First-principles data

## the reaction CH2CHC(C)O* → CHCHC(C)O* + H* on Mo(321)
harmonic transition-state theory on optB88-vdW//rev-vdW-DF2 results
remark: the same calculation in rev-vdW-DF2 missed its lab check on barriers
log₁₀ of the forward rate constant kf (s⁻¹) at 200 °C: 9.4
log₁₀ of the forward rate constant kf (s⁻¹) at 300 °C: 10.0
log₁₀ of the forward rate constant kf (s⁻¹) at 400 °C: 10.4
300 °C reverse rate constant per site at unit coverages, log10(k/s⁻¹): 4.5

## the reaction RhCp(CO)2* → Rh(CO)2* + (Cp)* on Rh(111) precovered with 12.7 H per nm², 1.57 nm² cell
harmonic transition-state theory on optB88-vdW//rev-vdW-DF2 results
remark: the same calculation in rev-vdW-DF2 missed its lab check on clean surfaces' barriers; DFT didn't follow the whole path; may be too fast, as any rise to the separated fragments isn't counted
log₁₀ of the forward rate constant kf (s⁻¹) at 200 °C: 6.8
log₁₀ of the forward rate constant kf (s⁻¹) at 300 °C: 7.8
log₁₀ of the forward rate constant kf (s⁻¹) at 400 °C: 8.6
log10 of the reactive sticking coefficient at 300 °C, neglecting site blocking by the layer: 0.0

## cyclo[C(C(CH)(CH₂))CCHC(CH₂)CHCH]* → cyclo[C(C(C)(CH₂))CCHC(CH₂)CHCH]* + H* on Ru(101̄5)
harmonic transition-state theory on RPBE//rev-vdW-DF2 results
log₁₀ of the forward rate constant kf (s⁻¹) at 200 °C: 4.7
log₁₀ of the forward rate constant kf (s⁻¹) at 300 °C: 6.3
log₁₀ of the forward rate constant kf (s⁻¹) at 400 °C: 7.4
300 °C reverse rate constant per site at unit coverages, log10(k/s⁻¹): 3.0

## CHC(C)O* → CCO* + CH* on Ir(211)
harmonic transition-state theory on rev-vdW-DF2 results
remark: this method missed its lab check on barriers
log₁₀ of the forward rate constant kf (s⁻¹) at 200 °C: 4.3
log₁₀ of the forward rate constant kf (s⁻¹) at 300 °C: 5.9
log₁₀ of the forward rate constant kf (s⁻¹) at 400 °C: 7.1
300 °C reverse rate constant per site at unit coverages, log10(k/s⁻¹): 4.8